- α-cristobalite SiO2(101) (4.9 F/nm²) with 4.9 HF/nm² added, recoil ejection of H from the surface, kick along the outward normal to the H atom and not to its ligands, which has 1 H-F bond to the surface or its ligands and lies 1.16 Å below the highest atom, 1.63 nm² cell at 0 K, one trajectory after a recoil of 7.445 eV, the departing fragment being the kicked atoms with any ligands that hung on them, less any that have broken away: r2SCAN molecular dynamics rise of the departing fragment (at 28.71 fs) 0.51 Å
- hydroxylated monoclinic HfO2(001), with 7.6 bridging OH per nm², then modified (OH replaced by Cl: 1.9 per nm²), recoil ejection of HfCl from the surface, kick along the outward normal to the group HfCl as a whole, which has 5 Hf-O bonds to the surface and whose Hf lies 2.25 Å below the highest atom, 1.06 nm² cell at 0 K, one trajectory after a recoil of 20.37 eV, the departing fragment being the kicked atoms with any ligands that hung on them, less any that have broken away: r2SCAN molecular dynamics (remark: may be off, as the trajectory didn't conserve energy well) rise of the departing fragment (at 119.05 fs) 3.52 Å, rise of the departing fragment (at 146.44 fs) 4.00 Å, rise of the departing fragment (at 177.94 fs) 4.50 Å, rise of the departing fragment (at 209.44 fs) 5.01 Å, rise of the departing fragment (at 237.94 fs) 5.50 Å, rise of the departing fragment (at 267.94 fs) 6.01 Å